compound; space group; case; functional; result
Cs2CO3; P21/c; (010) surface; r²SCAN+rVV10; surface energy γ 0.33 J/m²
HfPd6Ti; No. 194; -; r2SCAN; "shear modulus 90 GPa; modulus of elasticity 234 GPa"
ClO3SbTe; No. 62; -; r²SCAN+rVV10; atomic volume 18.1 Å^3/atom
Ca24O36Ru5V; No. 147; -; HSE06; "mass density 4.16 g/cm³; energy relative to competing phases 25 meV atom⁻¹"
O16S16SnZn31; No. 5; -; r²SCANh; calculated bandgap 1.50 eV
lithium metaborate; No. 122; -; HSE06; magnetic moment per atom 0.00 Bohr magnetons per atom
B-type lutetia; -; Zn interstitial (Zn(i)); r²SCAN, against HSE06's band edges; "depth of the donor charge transition level from the CBM 1.51 eV; depth of the defect's deepest level from the nearer band edge 1.51 eV"
NiPSn; No. 61; -; r2SCAN; magnetic moment per atom 0.00 Bohr magnetons per atom